Simulation summary

r2SCAN+rVV10 predicts that the (110) face of ZnBeGe2N4 (I-4) (remark: from the mean of two faces 0.6 eV apart) has a semilocal EA of 3.48 eV and a semilocal IP of 6.34 eV. r2SCAN+rVV10 gives the (100) surface of SbTeSe2 (P1) (remark: a learned potential puts a cut that couldn't be used 0.09 J/m² lower) a semilocal EA of 4.77 eV and a semilocal IP of 5.13 eV. r²SCAN gives the (130) face of BiMg2VO6 (bismuth magnesium vanadium oxide) (Cmcm) a semilocal EA of 2.90 eV and a semilocal IP of 6.74 eV. r2SCAN+rVV10 gives the (111) surface of SrYScTe4 (P2/m) a semilocal EA of 4.27 eV and a semilocal IP of 4.73 eV.